At the PBEsol+DMFT level, Mn3 Pt1 (Pm-3m) shows a largest persistent d-electron local moment in the paramagnet of 1.409 μB, an instantaneous d-shell moment (maximum over sites) of 2.467 μB and a quasiparticle mass enhancement 1/Z of 3.068.

According to PBEsol+DMFT, Ni2 Pt7 (P-31m) (+0.8% biaxial strain in the (11-20) plane) has a largest persistent d-electron local moment in the paramagnet of 0.570 μB, an instantaneous d-shell moment (maximum over sites) of 1.067 μB and a quasiparticle mass enhancement 1/Z of 1.557.